| Crystal | Symmetry | System | Theory | Remark | TDE for any surviving defect [eV] | Minimum recoil energy to create a vacancy–interstitial pair of either the recoiling atom or another atom [eV] |
|---|---|---|---|---|---|---|
| gallium phosphide | F-43m | Ga PKA, [-1 -0.72 0.65] recoil in a 144-atom cell at 0 K, 4-fold P coordination, launched 11° from the vector to a bonded neighbour, initial line of flight passing 0.5 Å from the P atom 2.3 Å ahead | r2SCAN molecular dynamics | not checked against measurements | 16.4 | 18.0 |
| hafnium oxide | - | O PKA, baddeleyite, monoclinic angle β = 99°, a < b < c, 4 Hf nearest neighbours, 192-atom box at 0 K, PKA ~3° off the line of a bond, moving away from that neighbour, 43° off the direction to a bonded neighbour, 129° from c, path passing 0.9 Å from the O atom 3.7 Å in front | r2SCAN molecular dynamics | this method missed its lab check in oxides | 34.2 | 34.2 |